Computed values

Task: estimate the r²SCAN+D3(BJ) result for a two-dimensional (2D) nanosheet of SiSTe (space group P2_1/c) (2 monolayers).
Answer: cleavage energy 0.23 J/m2

Task: estimate the r²SCAN+D3(BJ) result for a two-dimensional (2D) nanosheet of ordered MoSe1.5Te0.5 (space group P2/m) (3 monolayers).
Answer: cleavage energy 0.45 J/m2